| crystal | symmetry | system | functional | remark | result |
|---|---|---|---|---|---|
| gas-phase reaction In(NEt2) → InH + EtN=CHMe | - | - | ωB97M-V//PBE0-D3(BJ) | not checked against measurements | reaction enthalpy at 298 K 125.1 kJ/mol; Gibbs energy of reaction at 298 K and 1 bar 77 kJ/mol; Gibbs energy of reaction at 500 K and 1 bar 43 kJ/mol; Gibbs energy of reaction at 700 K and 1 bar 10 kJ/mol |
| a-InGaZnO₄ cooled at a rate of 3 × 10¹² K/s | - | O atom (bonded to 1 In and 3 Zn; 3.79 Å from the defect) at an O vacancy (charge +2; the missing O was bonded to 1 In, 1 Ga and 2 Zn; nearest metals Zn at 2.1 Å, Zn at 2.2 Å, Ga at 2.2 Å, In at 2.3 Å and Ga at 2.9 Å) | DFT-r2SCAN | such values missed their lab check; a learned potential made the glass; the sign means little, as η is near 1 | quadrupole coupling C_Q of ¹⁷O 1.04 MHz; field-gradient asymmetry η 0.90 |
| mono-H-terminated Si(111), one H per top-layer Si | - | etch step (*Si)2SiBr2 + Br2(g) → (*Si)SiBr3 + *SiBr (Br2 breaking the Si-Si back bond; once the site has reacted with 1 HBr), cell area 1.15 nm² | ωB97M-V//r²SCAN+rVV10 | not checked against measurements; a ligand bridges two atoms, which the equation doesn't show; other bonds change too | reaction energy (from the separated reactants to the product) 0.05 eV |
| Co | Fm-3m | B migration by the interstitial mechanism, ferromagnetic, under 1 bar each of B2H6 and H2, as if the solution stayed dilute and no compound formed | r²SCAN + harmonic transition-state theory on rescaled RPBE geometries and vibrations | the same calculation in RPBE missed its lab check on diffusivities; this functional tends to overestimate metals' moments | log10 of the permeability in atoms/(m s) (100 °C) -6.0; log10 of the permeability in atoms/(m s) (400 °C) 9.3 |